* Fm-3m BaS(100) on P4mm BaTiO3(100): r²SCAN+rVV10 with HSE06 band edges valence-band offset (BaS minus BaTiO3) 1.49 eV, conduction-band offset (BaS minus BaTiO3) 1.27 eV
* I4/mmm In(110) on Cmcm InI(111), fit 3: r²SCAN+rVV10 (remark: this method failed a lab check: work of separation) work of separation per unit area 0.435 J/m^2
* ZrNCl on SnS: r²SCAN+rVV10 (remark: unreliable, as it has next to no gap) interlayer adhesion energy 13.4 meV/Å², interfacial distance 3.44 Å, interface dipole Δ -0.0916 eV
* bilayer with MoSe2 on top of GeSe: r²SCAN+rVV10 with HSE06 band edges (remark: this method failed a lab check: barrier for holes) valence-band offset (GeSe minus MoSe2) 0.577 eV